Computed values

crystal & space group & system & functional & result \\
\hline
Ba$_{2}$CuS$_{3}$ & Immm & - & PBEsol+DMFT & largest long-lived d-shell local moment in the paramagnetic state 0.015 Bohr magnetons; largest equal-time local magnetic moment of any d shell 0.366 Bohr magnetons; ratio of the quasiparticle effective mass to the band mass 1.002 \\
InGaV2O8 & C2/m & - & PBEsol+DMFT & largest long-lived d-shell local moment in the paramagnetic state 0.050 Bohr magnetons; largest equal-time local magnetic moment of any d shell 1.474 Bohr magnetons \\
Mg$_{6}$RuIn$_{2}$ & P$\bar{6}$2m & - & PBEsol+DMFT & largest long-lived d-shell local moment in the paramagnetic state 0.203 Bohr magnetons; largest equal-time local magnetic moment of any d shell 1.260 Bohr magnetons; ratio of the quasiparticle effective mass to the band mass 1.113 \\
AlB2-type vanadium diboride & P6/mmm & - & PBEsol+DMFT & largest long-lived d-shell local moment in the paramagnetic state 0.134 Bohr magnetons; largest equal-time local magnetic moment of any d shell 1.761 Bohr magnetons; ratio of the quasiparticle effective mass to the band mass 1.188 \\
MnCoTe & F-43m & +3% uniaxial strain along [111], other dimensions held & PBEsol+DMFT & largest long-lived d-shell local moment in the paramagnetic state 3.750 Bohr magnetons; largest equal-time local magnetic moment of any d shell 3.859 Bohr magnetons \\
KRhF$_{6}$ & R$\bar{3}$ & - & PBEsol+DMFT & largest long-lived d-shell local moment in the paramagnetic state 1.672 Bohr magnetons; largest equal-time local magnetic moment of any d shell 2.036 Bohr magnetons \\
NbIr$_{3}$ & Pm$\bar{3}$m & [110] axis strained uniaxially by +1% & PBEsol+DMFT & largest long-lived d-shell local moment in the paramagnetic state 0.000 Bohr magnetons; largest equal-time local magnetic moment of any d shell 1.692 Bohr magnetons; ratio of the quasiparticle effective mass to the band mass 1.011 \\
TaTi2MoP4 & Pmm2 & - & PBEsol+DMFT & largest long-lived d-shell local moment in the paramagnetic state 0.224 Bohr magnetons; largest equal-time local magnetic moment of any d shell 1.732 Bohr magnetons; ratio of the quasiparticle effective mass to the band mass 1.155 \\
ZrSc$_{3}$Fe$_{2}$Pd$_{2}$ & I4mm & - & PBEsol+DMFT & largest long-lived d-shell local moment in the paramagnetic state 0.265 Bohr magnetons; largest equal-time local magnetic moment of any d shell 1.697 Bohr magnetons; ratio of the quasiparticle effective mass to the band mass 1.280 \\
Rh2CdHg3 & Cmmm & -3% uniaxial strain along [010] & PBEsol+DMFT & largest long-lived d-shell local moment in the paramagnetic state 0.057 Bohr magnetons; largest equal-time local magnetic moment of any d shell 1.065 Bohr magnetons; ratio of the quasiparticle effective mass to the band mass 1.141 \\
MoPd & Pmma & - & PBEsol+DMFT & largest long-lived d-shell local moment in the paramagnetic state 0.120 Bohr magnetons; largest equal-time local magnetic moment of any d shell 1.787 Bohr magnetons; ratio of the quasiparticle effective mass to the band mass 1.133 \\
TiNbN & P4/nmm & - & PBEsol+DMFT & largest long-lived d-shell local moment in the paramagnetic state 0.082 Bohr magnetons; largest equal-time local magnetic moment of any d shell 1.733 Bohr magnetons; ratio of the quasiparticle effective mass to the band mass 1.135 \\
Hf3TiCN3 & P4/mmm & - & PBEsol+DMFT & largest long-lived d-shell local moment in the paramagnetic state 0.049 Bohr magnetons; largest equal-time local magnetic moment of any d shell 1.463 Bohr magnetons; ratio of the quasiparticle effective mass to the band mass 1.048 \\
NiAs-type TiAs & P63/mmc & - & PBEsol+DMFT & largest long-lived d-shell local moment in the paramagnetic state 0.200 Bohr magnetons; largest equal-time local magnetic moment of any d shell 1.606 Bohr magnetons; ratio of the quasiparticle effective mass to the band mass 1.230 \\
Ni2Ge2STe3 & R3m & - & PBEsol+DMFT & largest long-lived d-shell local moment in the paramagnetic state 0.080 Bohr magnetons; largest equal-time local magnetic moment of any d shell 1.016 Bohr magnetons; ratio of the quasiparticle effective mass to the band mass 1.121 \\
V$_{2}$PtS$_{4}$Se$_{2}$ & P3m1 & keeping the Sn$_{2}$PtS$_{4}$Se$_{2}$ lattice & PBEsol+DMFT & largest long-lived d-shell local moment in the paramagnetic state 1.371 Bohr magnetons; largest equal-time local magnetic moment of any d shell 2.073 Bohr magnetons; ratio of the quasiparticle effective mass to the band mass 2.317 \\